Calculated properties

crystal	space group	functional	result
C20H14CdN16S2	P-1	r2SCAN with spin–orbit coupling	valence-band spin splitting Δv 0.00 meV; VB spin-splitting coefficient α 0.00 eV Å; spin-orbit-induced spin splitting in the conduction band 0.00 meV; spin-splitting coefficient α for conduction electrons 0.00 eV Å
Bi2SeSI2	Pm	r2SCAN with spin–orbit coupling	valence-band spin splitting Δv 83 meV; spin-orbit-induced spin splitting in the conduction band 12 meV; spin-splitting coefficient α for conduction electrons 0.38 eV Å